DFT results

compound  method  remark  log10 of an upper bound on the high-pressure rate constant in s⁻¹ (200 °C)  log10 of an upper bound on the high-pressure rate constant in s⁻¹ (300 °C)  log10 of an upper bound on the high-pressure rate constant in s⁻¹ (400 °C)
gas-phase reaction CoCp(CO)(PF3) → CoCp(CO) + PF3  a collision-limit estimate on PBE0-D3(BJ)  not checked against measurements  6.4  8.8  10.4